DFT results

formula	symmetry	system	theory	distance between Os and its closest neighboring atom at the core [Å]	Löwdin atomic charge of Os at the dislocation core [e]	lowest-energy site to core center distance [Å]	excess Voronoi volume of the lowest-energy site, evaluated in the undecorated dislocation core [%]
Ti	P63/mmc	Os on Ti's site at the prismatic ⟨a⟩ edge dislocation, Burgers vector 1/3⟨11-20⟩, line along [0001], glide plane (1-100), one defect per 9.2 Å of line	PBEsol	2.49	-0.08	3.9	-1.6
ruthenium metal	#194	Os substituting for Ru at an ⟨a⟩-type edge dislocation on the prismatic plane, Burgers vector 1/3⟨11-20⟩, line along [0001], glide plane (1-100), one defect per 8.5 Å of line	PBEsol	2.66	0.23	5.8	7.0